Simulation summary

r2SCAN+rVV10 gives the NaI(110)/RbLaO2(10-14) interface an interfacial work of separation of 0.309 J/m², a shortest nearest-neighbour distance across the interface of 2.25 Å and an interfacial dipole of 0.766 eV.

r2SCAN+rVV10 gives the TiSe2(0001)/Ho(0001) interface an interfacial work of separation of 3.10 J/m², a shortest nearest-neighbour distance across the interface of 2.89 Å and a contact potential of 2.22 eV.

r2SCAN+rVV10 gives the LaSn3(110)/Mo(110) interface an interfacial work of separation of 2.73 J/m², a shortest nearest-neighbour distance across the interface of 2.70 Å and a contact potential of -0.367 eV.

r2SCAN+rVV10 predicts that the Cu3Sn(100)/Cu(110) interface has an interfacial work of separation of 2.81 J/m², a shortest nearest-neighbour distance across the interface of 2.34 Å and a contact potential of 0.163 eV.

r2SCAN+rVV10 gives the NaF(100)/LuNbO4(010) interface an interfacial work of separation of 0.380 J/m², a shortest nearest-neighbour distance across the interface of 2.24 Å and an interfacial dipole of -2.54 eV.

r2SCAN+rVV10 predicts that I4/mcm Hf2Si(001) on Fm-3m CaO(100) (remark: this method failed a lab check: work of separation) has an interfacial work of separation of 1.27 J/m².

r2SCAN+rVV10 predicts that the MgF2(100)/Ba2ZnN2(001) interface, coincidence cell 3 has an interfacial work of separation of 0.323 J/m², a shortest nearest-neighbour distance across the interface of 2.92 Å and an interfacial dipole of 1.16 eV.

r2SCAN+rVV10 gives the Ag(100)/Cu2ZnSiTe4(001) interface (remark: this method failed a lab check: work of separation) an interfacial work of separation of 1.04 J/m².

r2SCAN+rVV10 predicts that the AlN(10-10)/InPS4(100) interface has an interfacial work of separation of 0.866 J/m², a shortest nearest-neighbour distance across the interface of 1.73 Å and an interfacial dipole of -1.30 eV.

r2SCAN+rVV10 predicts that the PtCoO2(01-12)/ScAl3(110) interface has an interfacial work of separation of 2.83 J/m², a shortest nearest-neighbour distance across the interface of 1.86 Å and a contact potential of 1.45 eV.

r2SCAN+rVV10 gives the CaO2H2(0001)/Ca2Pt3O8(0001) interface an interfacial work of separation of 0.929 J/m², a shortest nearest-neighbour distance across the interface of 1.93 Å and an interfacial dipole of -0.832 eV.

r2SCAN+rVV10 predicts that the NbIr3(100)/cubic ZnS(100) interface, coincidence cell 2 (remark: this method failed a lab check: work of separation) has an interfacial work of separation of 2.98 J/m².